sillimanite (Al<sub>2</sub>SiO<sub>5</sub>), F<sub>O</sub> (next to 1 Si), site fraction 1/20
functional: LDA
remark: doubtful: it includes the strain energy of another functional's geometry
substitution energy: 3.97 eV

MoTaS<sub>2</sub>Se<sub>2</sub> (P-6m2), I<sub>Se</sub>, site fraction 1/8
functional: PBE+D3(BJ)
substitution energy: 0.44 eV

ordered W<sub>0.75</sub>Mo<sub>0.25</sub>Si<sub>2</sub> (Pmmm), Ge<sub>Si</sub> (next to 5 Si and 5 W), site fraction 1/16
functional: SevenNet-l3i5 (machine-learned potential)
substitution energy: 0.72 eV

YNaC<sub>2</sub>O<sub>6</sub> (C2), Ga<sub>C</sub>, site fraction 1/6
functional: PBE
remark: doubtful
substitution energy: 2.63 eV

Cu<sub>7</sub>InO<sub>4</sub> (C2/m), F<sub>O</sub> (3-fold site), site fraction 1/8
functional: revTPSS
remark: doubtful: it includes the strain energy of another functional's geometry
substitution energy: -0.08 eV

MoW<sub>2</sub>Ge<sub>2</sub>Si<sub>4</sub> (Cm), Al<sub>Ge</sub> (next to 1 Mo, 5 Si and 4 W), site fraction 1/6
functional: WC
remark: doubtful: it includes the strain energy of another functional's geometry
substitution energy: -0.57 eV

ordered MgGa<sub>0.5</sub>Al<sub>1.5</sub>O<sub>4</sub> (C2/m), In<sub>Mg</sub>, site fraction 1/4
functional: PBE+D3(BJ)
remark: doubtful: it includes the strain energy of another functional's geometry
substitution energy: 6.05 eV

willemite-II Si<sub>3</sub>N<sub>4</sub>, S<sub>N</sub>, site fraction 1/16
functional: PBE
substitution energy: 5.07 eV

Ti<sub>2</sub>CN (R-3m), O<sub>N</sub>, site fraction 1/7
functional: PBEsol
substitution energy: -1.83 eV

ordered Sn<sub>0.5</sub>Si<sub>2</sub>Ge<sub>1.5</sub>C (Cm), P<sub>Ge</sub> (site 3 of 3), site fraction 1/9
functional: LDA
remark: doubtful: it includes the strain energy of another functional's geometry
substitution energy: -0.26 eV

AlGa<sub>2</sub>N<sub>3</sub> (P6<sub>3</sub>mc), Hg<sub>Ga</sub> (site 1 of 2), site fraction 1/12
functional: PBE+D3(BJ)
remark: doubtful: it includes the strain energy of another functional's geometry
substitution energy: 5.18 eV

ordered Ge<sub>0.5</sub>Si<sub>4.5</sub>C<sub>2</sub> (Cm), Ga<sub>Si</sub> (site 4 of 9), site fraction 1/18
functional: PET-OMat-S (machine-learned potential)
substitution energy: 0.37 eV

AlGaInSb<sub>3</sub> (P3m1), Pb<sub>In</sub>, biaxially strained by +1% in the ordered crystal's own (0001) plane, 1 out of 4
functional: RPBE
remark: doubtful: it includes the strain energy of another functional's geometry
substitution energy: 0.82 eV

PbCaS<sub>2</sub> (R-3m), Se<sub>S</sub>, site fraction 1/14
functional: PET-MAD-S 1.6 (machine-learned potential)
substitution energy: 0.23 eV

LiPSe<sub>2</sub> (Cc), As<sub>Se</sub> (2-fold site), biaxially strained by +2.4% in the ordered crystal's own (100) plane, 1 out of 16
functional: PBE
substitution energy: 1.10 eV

AlBaSi (P-6m2), La<sub>Ba</sub>, site fraction 1/8
functional: LDA
substitution energy: -0.40 eV

ordered Ta<sub>0.5</sub>Nb<sub>0.5</sub>N (Pmm2), P<sub>N</sub> (next to 2 Nb and 4 Ta), site fraction 1/16
functional: PET-OMAD-S (machine-learned potential)
substitution energy: 2.83 eV

ordered Sn<sub>0.5</sub>Si<sub>0.5</sub>O<sub>2</sub> (P2<sub>1</sub>), N<sub>O</sub> (site 1 of 4), site fraction 1/16
functional: MACE-MPA-0 (machine-learned potential)
substitution energy: 5.03 eV

Ta<sub>2</sub>O<sub>5</sub> (Cmmm), Nb<sub>Ta</sub>, site fraction 1/8
functional: PBEsol
remark: doubtful: it includes the strain energy of another functional's geometry
substitution energy: 0.77 eV

MoSeTe (P-6m2), Bi substituting for Mo (next to 6 Se), 1 in 8
functional: PBE
remark: doubtful: it includes the strain energy of another functional's geometry
substitution energy: 3.74 eV

PtBaP (P2<sub>1</sub>3), K<sub>Ba</sub>, site fraction 1/8
functional: r2SCAN
substitution energy: 1.39 eV

HgCaGeSe<sub>3</sub> (P-6), Ga<sub>Ge</sub>, site fraction 1/6
functional: MACE-MPA-0 (machine-learned potential)
substitution energy: -0.94 eV

Ni3Cu3Sb2 (P-4m2), Bi substituting for Sb (next to 8 Cu and 4 Ni), 1 in 8
functional: r2SCAN
remark: doubtful: it includes the strain energy of another functional's geometry
substitution energy: 1.06 eV

CrTiN<sub>2</sub> (P4/mmm), Ni<sub>Cr</sub>, site fraction 1/8
functional: PET-OMat-S (machine-learned potential)
substitution energy: 1.52 eV

Hf2TiC3 (I4/mmm), N substituting for C (next to 5 Hf and 1 Ti), 1 in 15
functional: optB86b-vdW
remark: doubtful: it includes the strain energy of another functional's geometry
substitution energy: -2.43 eV

Ti<sub>2</sub>BiNaO<sub>6</sub> (C2/m), N<sub>O</sub> (3-fold site), site fraction 1/18
functional: SevenNet-0+D3(BJ) (machine-learned potential)
substitution energy: 4.06 eV

defect chalcopyrite Ga<sub>2</sub>HgS<sub>4</sub>, In<sub>Hg</sub>, site fraction 1/5
functional: PBE
substitution energy: 0.03 eV

ordered Ge<sub>0.5</sub>Si<sub>2.5</sub>N<sub>4</sub> (Pm), S<sub>N</sub> (site 6 of 8), site fraction 1/24
functional: r2SCAN+rVV10
remark: doubtful
substitution energy: 5.41 eV

Al<sub>3</sub>Cu (C2/m), Sn<sub>Al</sub> (next to 8 Al and 4 Cu), site fraction 1/27
functional: RPBE
remark: doubtful: it includes the strain energy of another functional's geometry
substitution energy: 1.01 eV

cubic Ag<sub>2</sub>O, F<sub>O</sub>, site fraction 1/8
functional: LAK
remark: doubtful: it includes the strain energy of another functional's geometry
substitution energy: -0.71 eV

FeCu<sub>2</sub>GeS<sub>4</sub> (I-42m), Sb<sub>Ge</sub>, site fraction 1/4
functional: PBE
remark: not the ground state
substitution energy: 1.07 eV

Y<sub>2</sub>Se<sub>2</sub>HI (Pmm2), Br<sub>Se</sub> (10-fold site), site fraction 1/8
functional: PBEsol
remark: doubtful
substitution energy: 0.57 eV